Calculated properties

Within HSE06@PBE, a free-standing 2D crystal of Pb8S4TeSe3 is found to have a theoretical E_gap of 1.89 eV. Within optB88-vdW, the (010) surface of LaFe2C2 (space group Fddd) (8.5 Å film) (remark: doubtful: it includes the strain energy of another functional's geometry) is found to have a γ_surf of 1.59 J m-2. Within DFT-PBEsol, a neutral Sb vacancy (site 3 of 3) in Sr2CaPd3Sb4 (space group P-4m2) (30-atom cell) is found to have a DOS within ~0.4 eV of E_F of 0.441 states/eV per atom. A vanadium atom occupying a Fe lattice site (next to 4 Al and 4 Fe) in Fe3Al (space group Fm-3m) (1 of 24 replaced) was studied in DFT-r2SCAN (remark: doubtful), where its DOS within ~0.4 eV of E_F equals 0.753 states/eV per atom, its spin polarization near the Fermi level equals -52.22 %, its net spin magnetic moment per cell equals 51.73 Bohr magnetons and its largest local magnetic moment (spin contribution) equals 2.540 Bohr magnetons. The (11-20) facet of BaSrZn2Sn2 (space group P-3m1) (slab thickness = 9.2 Å) was studied in DFT-HSE06 (remark: doubtful: it includes the strain energy of another functional's geometry), where its γ_surf equals 0.77 J m-2. The (101) surface of Ti4CoBi2 (space group I4/mcm) (8.7 Å film) was studied in DFT (LDA) (remark: doubtful: it includes the strain energy of another functional's geometry), where its γ_surf equals 1.78 J m-2. Within DFT (LDA), Co3Si (space group Pm-3m) is found to have a DOS within ~0.4 eV of E_F of 1.612 states/eV per atom, a spin polarization near the Fermi level of -24.27 % and a largest local magnetic moment (spin contribution) of 0.385 Bohr magnetons. Within AM05, the (100) facet of ordered InP0.8As0.2 (space group I-4) (slab thickness = 4.7 Å) (remark: doubtful: it includes the strain energy of another functional's geometry) is found to have a γ_surf of 0.87 J m-2. Within DFT-HSE06, a Zn atom occupying an Al lattice site (Zn_{Al}) in GaAl2P2Sb (space group I-4m2) (1 of 10 replaced) is found to have a theoretical electronic gap between occupied and empty levels of 0.000 eV. Within DFT-HSE06, neutral Al on the Mg site (Al_{Mg}) (14-fold site) in Mg4La5Al (space group P4/mmm) (calculated in a cell of 40 atoms) is found to have a DOS within ~0.4 eV of E_F of 0.786 states/eV per atom. Within optPBE-vdW, a neutral Ag-on-In antisite in Pd2AgCuIn (space group R3m) (35-atom cell, from the pure elements) (remark: doubtful: it includes the strain energy of another functional's geometry) is found to have an E_f of -0.56 eV. Within DFT-r2SCAN, a Co atom occupying a Sn lattice site (Co_{Sn}) in ilmenite-type ZnSnO3 (space group R-3) (1 of 8 replaced) is found to have a lattice constant a of 5.267 Å, a cell length c of 14.03 Å, a ⟨d_NN⟩ (dopant site, 6-fold coordination) of 1.999 Å and a ΔV/V (per-atom volumes) of -1.422 %.